{"compound": "K2HSBr", "space_group": "P21/m", "method": "PET-MAD-S 1.6 (machine-learned potential)", "remark": "without LO-TO splitting", "highest zone-center phonon [cm-1]": 2618}
{"compound": "tetragonal Ca₄IrLa₄Ru", "space_group": "I4/mmm, no. 139", "system": "-0.5% biaxial strain in the (001) plane", "method": "PBEsol", "volume [Å³/atom]": 34.7}